rhombohedral SnSi3C4 (space group R3m) was studied in PET-OMAD-S (machine-learned potential), where its ΔE_f equals 0.11 eV atom⁻¹.
Within PET-OMat-S (machine-learned potential), a neutral Mo vacancy (site 2 of 2) in TiMo3N4 (space group P-6m2) (32-atom cell, from the pure elements) is found to have a defect formation enthalpy ΔH_f of 1.31 eV.
Within DFT (PBEsol), rhombohedral Zr3Si3N8 (space group R3) is found to have a lattice parameter a of 9.186 angstrom, a c lattice constant of 6.701 angstrom, a theoretical density of 4.781 g/cc, a mean nearest-neighbor separation of 1.810 angstrom and an average distance from Zr to its 4 nearest neighbors of 2.103 angstrom.
Within DFT (PBE), Va_La^{0} (site 2 of 2) in monoclinic intermetallic La3Al11 (space group C2/m) (28-atom supercell) is found to have an electronic DOS in a window of about ±0.4 eV centered on the Fermi energy of 0.376 states/eV per atom.
Within DFT (PBEsol), the (010) facet of monoclinic AlBP2 (space group Cm) (5.0 Å slab) is found to have a surface energy per unit area of 1.08 J/m².
Within r2SCAN meta-GGA, spinel Y2CdSe4 (space group Fd-3m) is found to have a theoretical density of 4.983 g/cc, a mean nearest-neighbor separation of 2.726 angstrom, a lattice parameter a of 11.73 angstrom and an average distance from Cd to its 4 nearest neighbors of 2.673 angstrom. Measurements on it find a = 11.65 Å (spinel).
Within r2SCAN+SOC, Al_Si (site 1 of 3) in monoclinic SnSi3Ge4 (space group Cm) (on 1 of 12 sublattice sites) is found to have an electronic DOS in a window of about ±0.4 eV centered on the Fermi energy of 0.101 states/eV per atom.
hexagonal intermetallic ThAl3 (space group P63/mmc) was studied in DFT-LDA, where its cell volume per atom equals 20.5 Å³/atom.